BaHfSi3O9 (space group P-6c2, no. 188), Al-for-Hf substitution / HSE (remark: further charges may be stable) / (−1/0) level relative to the valence band maximum 0.91 eV / (−1/0) level's depth below the conduction band minimum 5.56 eV
stannite CuZn2GaSe4, Li-for-Zn substitution / HSE / (−1/0) level relative to the valence band maximum 0.06 eV / (−1/0) level's depth below the conduction band minimum 1.74 eV